{"formula": "the product complex of the gas-phase silylation Hf(N(CH3)2)3Cp + SiH4 → Hf(N(CH3)2)2(SiH3)Cp + HN(CH3)2", "case": "singlet", "xc": "ωB97X-D3(BJ)", "hafnium–nitrogen distance for the bond that the reaction cleaves [angstrom]": 2.43, "Mayer bond index of the Hf-N bond that the reaction cleaves": 0.36, "hydrogen–silicon distance for the bond that the reaction cleaves [angstrom]": 2.68, "Mayer bond index of the H-Si bond that the reaction cleaves": 0.00, "Hf–Si separation for the bond created by the reaction [angstrom]": 2.79, "Hf–Si Mayer BO (bond made in the reaction)": 0.80}
{"formula": "the second transition state in the aqueous cleavage of the Hf-N bond of Hf(OH)3-NHHf(OH)3 (a cluster model of the oxidised surface of a nitride of Hf) by HF", "case": "3 further explicit waters, etchant at 1 mol/L, a path on which the metal first binds the new group; at this point: Hf-N breaks", "xc": "B3LYP-D4/C-PCM", "Hf–N(leaving group) distance [angstrom]": 3.399, "imaginary frequency (absolute value) [cm^-1]": 103}